distorted cubic TaN(100) without adsorbates, O atom (bonded to Ta of the surface) of reacted N2O (split into N2 (on Ta) and O (on Ta)), θ = 0.65 nm⁻² / r²SCAN+rVV10 (remark: the thin slab distorts; the surface is metastable, as it has a lower form; other products may be lower) / bond length between adsorbate O and surface Ta 1.72 Å / height relative to the topmost heavy atom of the surface before adsorption 1.6 Å